Computed values

Calculations on BaCa2P2 [P-3m1] with HISS yield a theoretical energy gap of 2.4 eV.
Calculations on Hf3ZrGaSi [C2] with r²SCAN yield a bulk elastic modulus of 131 GPa.
With r²SCAN+D3(BJ), we obtain for substitutional antimony on the germanium site (next to 2 C and 2 Ge) in CGe4Si [I-4m2] (1 in 20) a substitutional energy of 0.8 eV.
With r²SCAN, we obtain for a neutral sulfur-on-palladium antisite in AgPdS4 [P2/c] (24-atom cell) (remark: doubtful: the cell's symmetry or starting geometry may have kept it from a lower structure) a DOS within ~0.4 eV of EF of 0.481 states/eV per atom.
With HSE, we obtain for substitutional iodine on the sulfur site (site 2 of 3) in NaP2S6Sc [Fdd2] (1 in 24) a theoretical width of the largest electronic gap close to EF of 1.285 eV, a theoretical E_LUMO − E_HOMO of 1.251 eV, a net spin magnetisation per cell of 1 Bohr magnetons and a largest local magnetic moment (spin contribution) of 0.224 Bohr magnetons.
With PET-MAD-S 1.6 (machine-learned potential), we obtain for HgLa4Pt6Sn8Zn [I-42m] an average volume per atom of 23 Å^3/atom.
Calculations on a neutral Si vacancy (site 3 of 9) in SnGe2Si13 [Cm] (32-atom cell, from the pure elements) with r²SCAN (remark: doubtful: it includes the strain energy of another functional's geometry) yield a ΔEf of 3.4 eV.
Calculations on a neutral iridium monovacancy in IrPt2Ti [P4/mmm] (32-atom cell, from the pure elements) with SevenNet-l3i5 (machine-learned potential) yield a ΔEf of 1.5 eV.